Computed values

Task: estimate the r2SCAN+D3(BJ) result for trigonal Sn2SSe3 (P-3m1) (ordered, space group P-3m1, 12% unlike pairs).
Answer: theoretical density 5.512 g/cm^3, mean nearest-neighbour distance 2.670 Å, a-axis length 3.785 Å and cell length c 24.60 Å

Q: What does DFT-PBEsol give for tetragonal CoCu3 (I4/mmm)?
A: The formation energy per atom is 0.18 eV per atom.